Calculations on Ia-3d Y3Al5O12(110) contacted by Pm-3m RuAl(110) with r²SCAN+rVV10 with HSE06 band edges (remark: this method failed a lab check: a barrier's change between two metals on one substrate) yield a Schottky barrier to the conduction band of 2.24 eV and a Schottky barrier to the valence band of 4.00 eV.
Calculations on a Fm-3m LaMg3(111)/R-3c AlF3(0001) stack with r²SCAN+rVV10 yield a minimum atom–atom distance between film and substrate of 1.96 Å and an interface dipole potential of -2.46 eV.
With r²SCAN+rVV10, we obtain for a P63/mmc Dy(10-11)/F-43m BN(110) stack (remark: this method failed a lab check: work of separation) a W_sep of 2.18 J/m2.
With r²SCAN+rVV10 with HSE06 band edges, we obtain for P6322 BaAl2O4(0001) contacted by P63/mmc Ti(0001) (remark: this method failed a lab check: a barrier's change between two metals on one substrate) a Schottky barrier to the conduction band of 1.20 eV and a Schottky barrier to the valence band of 4.44 eV.